Calculated properties

Ba2Sr3In5Sn [P-6m2], neutral Sn-on-In antisite (10-fold site), 33-atom cell
functional: PBEsol
DOS within ~0.4 eV of E$_F$: 0.452 states/eV per atom

Cu$_5$Mg [#216]
functional: BLYP
DOS within ~0.4 eV of E$_F$: 0.320 states/eV per atom

USb2 [P4/nmm], Ge substituting for Sb (5-fold site), 1 in 16
functional: PBEsol
DOS within ~0.4 eV of E$_F$: 2.173 states/eV per atom
electron spin polarization in an energy window around E$_F$: 2.67 %
net spin magnetization integrated over the cell: 0.528 μB
maximum spin magnetic moment on a single atom: 1.760 μB

AgCuZrSi$_2$ [#22]
functional: optPBE-vdW
DOS within ~0.4 eV of E$_F$: 0.316 states/eV per atom
mixing energy relative to ZrCu$_2$Si$_2$ and ZrAg$_2$Si$_2$ in the I4/mmm structure: 34.51 meV per atom

CoFe$_3$Nb$_2$ [#194]
functional: PBEsol
DOS within ~0.4 eV of E$_F$: 1.301 states/eV per atom
electron spin polarization in an energy window around E$_F$: 7.60 %
maximum spin magnetic moment on a single atom: 0.979 μB

Co4AsSb3 [Pmm2], Bi substituting for As, 1 in 4
functional: LDA
DOS within ~0.4 eV of E$_F$: 0.750 states/eV per atom

Ga$_8$InAg$_6$ [#148], neutral V$_{\mathrm{Ag}}$ defect, 30-atom simulation cell
functional: BEEF-vdW
DOS within ~0.4 eV of E$_F$: 0.306 states/eV per atom

Ni$_3$PtSi$_2$ [#99]
functional: MS2
DOS within ~0.4 eV of E$_F$: 0.244 states/eV per atom

Al$_2$Pd$_4$Mg$_3$ [#164], neutral V$_{\mathrm{Mg}}$ defect (8-fold site), 36-atom simulation cell
functional: TM
DOS within ~0.4 eV of E$_F$: 0.396 states/eV per atom

Sc$_3$As$_2$Te [#139]
functional: r2SCAN
DOS within ~0.4 eV of E$_F$: 0.354 states/eV per atom

Sn$_4$Au$_3$Ba$_2$Ge [#115], neutral V$_{\mathrm{Au}}$ defect (4-fold site), 30-atom simulation cell
functional: HSE06
DOS within ~0.4 eV of E$_F$: 0.356 states/eV per atom

La2Y3Pt2 [P-1]
functional: vdW-DF-cx
DOS within ~0.4 eV of E$_F$: 1.108 states/eV per atom

FeCu$_2$GeSe$_4$ [#42]
functional: r2SCAN
DOS within ~0.4 eV of E$_F$: 0.117 states/eV per atom
maximum spin magnetic moment on a single atom: 3.353 μB

Sn$_{11}$AlZr$_{20}$ [#38]
functional: HSE06
DOS within ~0.4 eV of E$_F$: 0.439 states/eV per atom

TiMo6Al [C2/m], neutral Mo vacancy (next to 1 Al, 10 Mo and 3 Ti), 24-atom cell
functional: TM
DOS within ~0.4 eV of E$_F$: 0.859 states/eV per atom

Pb$_3$Li$_8$ [#12], Ge$_{\mathrm{Pb}}$ defect (14-fold site), 1 in every 9 substituted
functional: r2SCAN
DOS within ~0.4 eV of E$_F$: 0.218 states/eV per atom

Al$_4$ZnNi$_2$Ti [#139], Mo$_{\mathrm{Ti}}$ defect, 1 in every 4 substituted
functional: HSEsol
DOS within ~0.4 eV of E$_F$: 0.245 states/eV per atom

Sr2Ir4SnSb3 [P-4m2], neutral Sb vacancy (4-fold site), 30-atom cell
functional: r2SCAN
DOS within ~0.4 eV of E$_F$: 0.590 states/eV per atom

AlTi$_4$CN$_2$ [#194]
functional: optB88-vdW
DOS within ~0.4 eV of E$_F$: 0.427 states/eV per atom

CoIrMo$_2$ [#123]
functional: BEEF-vdW
DOS within ~0.4 eV of E$_F$: 0.806 states/eV per atom

Tl$_3$Au$_3$Ba [#59]
functional: r2SCAN
DOS within ~0.4 eV of E$_F$: 0.396 states/eV per atom

Sc3Ag3InSe8 [R-3m]
functional: LDA
DOS within ~0.4 eV of E$_F$: 0.430 states/eV per atom

In$_3$Au$_4$Pd$_2$ [#15]
functional: PBEsol
DOS within ~0.4 eV of E$_F$: 0.305 states/eV per atom

potassium hexaboride (KB$_6$) [#221]
functional: LDA
DOS within ~0.4 eV of E$_F$: 0.262 states/eV per atom

Fe12PdPt3 [Im-3m]
functional: PBEsol
DOS within ~0.4 eV of E$_F$: 1.218 states/eV per atom
electron spin polarization in an energy window around E$_F$: -32.64 %
maximum spin magnetic moment on a single atom: 2.606 μB
E$_{MAE}$ (easy axis > 0): 0.000 meV per atom
uniaxial magnetocrystalline anisotropy constant K$_u$ (positive for easy axis): 0.000 MJ/m³
M$_{orb}$ for the most magnetic atomic species: 0.076 μB

AuZrGe$_2$ [#12], Cd$_{\mathrm{Au}}$ defect, 1 in every 8 substituted
functional: r2SCAN
DOS within ~0.4 eV of E$_F$: 0.402 states/eV per atom

Al$_8$Cu$_4$La [#71], neutral V$_{\mathrm{Cu}}$ defect, 26-atom simulation cell
functional: HSE06
DOS within ~0.4 eV of E$_F$: 0.227 states/eV per atom

Sc2Pd2Pb [P4/mbm], Zn substituting for Pb, 1 in 6
functional: PBEsol
DOS within ~0.4 eV of E$_F$: 0.567 states/eV per atom

Pd$_3$Te$_2$Se$_2$ [#8]
functional: r²SCAN+D3(BJ)
DOS within ~0.4 eV of E$_F$: 0.407 states/eV per atom
mixing energy relative to Pd$_3$Te$_4$ and Pd$_3$Se$_4$ in the R$\bar{3}$m structure: 1.821 meV per atom

disilicon carbide (Si$_2$C) [#119]
functional: r²SCAN+SOC
DOS within ~0.4 eV of E$_F$: 0.111 states/eV per atom

IrSrBa$_2$O$_6$ [#12]
functional: LDA
DOS within ~0.4 eV of E$_F$: 0.543 states/eV per atom
electron spin polarization in an energy window around E$_F$: 11.48 %
maximum spin magnetic moment on a single atom: 0.913 μB

AlMo$_4$Nb$_2$Ti [#12]
functional: r2SCAN
remark: doubtful: the average over energy may be far from the value at the Fermi level itself, and can even change the other way
DOS within ~0.4 eV of E$_F$: 0.923 states/eV per atom